Calculated properties

Compound, Space group, System, Method, Remark, Result, expt.
La2NbIr4Ge3, P-4m2, -, DFT-r2SCAN, -, density of states within about 0.4 eV of the Fermi level 0.593 states/eV per atom, -
dicesium uranium hexabromide, "Fm-3m, No. 225", "(111) face, 6.4 Å thick", DFT-PBEsol, doubtful, work function 3.9 eV, -
Y2Pd6B, R-3m, -, PET-MAD-S 1.6 (machine-learned potential), doubtful; without LO-TO splitting, highest zone-center phonon frequency 497 cm-1, -
hexagonal LaCl3, P63/m, -, DFT-PBEsol, -, bulk modulus 36 GPa, bulk modulus = 30.1 GPa
InGaAl2Sb4, I-4, "Sn substituting for In, 1 in 5", DFT-HSE06, -, calculated widest gap near the Fermi level 1.088 eV; calculated gap between filled and empty levels 0.000 eV, -
YSc2ZrSb2 (yttrium scandium zirconium antimonide), "I4mm, No. 107", "(100) face, 4.2 Å thick", HSE12s, -, calculated band gap 0.0 eV, -
InYAl2N4, P3m1, "O substituting for N (next to 3 In and 1 Y), under +3% of biaxial strain in the (0001) plane (on the ordered crystal's own axes), 25% O", DFT-r2SCAN, -, calculated widest gap near the Fermi level 0.436 eV; calculated gap between filled and empty levels 0.000 eV, -
BaIrSnGe, P4/nmm, "Pt substituting for Ir, 1 in 8", DFT-r2SCAN, -, density of states within about 0.4 eV of the Fermi level 0.440 states/eV per atom, -
CaPtH4 (calcium platinum hydride), "Immm, No. 71", -, DFT-r2SCAN, -, hole mass (harmonic mean over directions) 0.743 m_e, -
VPdAu, I4mm, "(110) surface, 7.8 Å film", DFT-PBEsol, -, net magnetic moment 0.3 μB/atom, -
Fe5Pt2Pd2Ni intermetallic, "P4mm, No. 99", -, SevenNet-0 (machine-learned potential), -, formation energy -0.1 eV/atom, -
K3NiO2 (potassium nickel oxide), "P42/mnm, No. 136", "(100) face, 9.0 Å thick", DFT-HSE06, -, ionization energy 2.8 eV, -